Compound  System  Theory  Remark  Result
bare (110) surface of RuO$_{2}$  ordered monolayer of the amine C18H39N (R-NH2 → RNH2*, R = octadecyl)  r2SCAN+rVV10 on rev-vdW-DF2 geometries  not checked against measurements; r2SCAN+rVV10's magnetism here may be an artefact; a small difference, which magnifies errors; at one density or more, without spin, though the layer may be magnetic  reaction energy per added molecule (on going from 2.55 to 3.40 per nm², negative if favourable) -2.9 eV; reaction energy per added molecule (on going from 3.40 to 5.10 per nm², negative if favourable) -1.5 eV
(0001) face of bare ruthenium  ordered monolayer of the phosphonic acid C6H6F9O3P (R-PO(OH)2 → RPO3H* + ½ H2, R = 1H,1H,2H,2H-perfluorohexyl)  rev-vdW-DF2  not checked against measurements; a small difference, which magnifies errors  reaction energy per added molecule (on going from 2.27 to 2.65 per nm², negative if favourable) -3.3 eV; reaction energy per added molecule (on going from 2.65 to 3.17 per nm², negative if favourable) -3.6 eV
bare GaN(10-10)  ordered monolayer of the amine C18H39N (R-NH2 → RNH2*, R = octadecyl)  r2SCAN+rVV10 on rev-vdW-DF2 geometries  not checked against measurements; a small difference, which magnifies errors; at one density or more, protons moved, so the layer isn't quite the equation's product  reaction energy per added molecule (on going from 2.43 to 3.04 per nm², negative if favourable) -3.8 eV; reaction energy per added molecule (on going from 3.04 to 4.06 per nm², negative if favourable) -3.1 eV
Si(111), with one H on each top Si atom  ordered monolayer of the alkene C8H3F5 (Si-H* + R-CH=CH2 → Si-CH2CH2R*, R = pentafluorophenyl)  optB88-vdW on rev-vdW-DF2 geometries  not checked against measurements; a small difference, which magnifies errors  reaction energy per added molecule (on going from 2.61 to 3.13 per nm², negative if favourable) -2.4 eV; reaction energy per added molecule (on going from 3.13 to 3.91 per nm², negative if favourable) -2.8 eV